{"formula": "amorphous HfO2 slab, bare before 10.0 HBr per nm² were added", "case": "recoil ejection of H3O from the surface, 6.074 eV recoil of H3O as a whole along the outward surface normal, no covalent bonds to the surface, O 1.36 Å below the highest atom, 1.19 nm² cell, 0 K, single trajectory", "xc": "r²SCAN molecular dynamics", "remark": "a learned potential made the glass", "z(6.65 fs) − z(0) for H3O [Å]": 0.52, "z(13.52 fs) − z(0) for H3O [Å]": 1.04, "z(20.25 fs) − z(0) for H3O [Å]": 1.54, "z(26.98 fs) − z(0) for H3O [Å]": 2.02, "z(34.29 fs) − z(0) for H3O [Å]": 2.53, "z(41.39 fs) − z(0) for H3O [Å]": 3.00}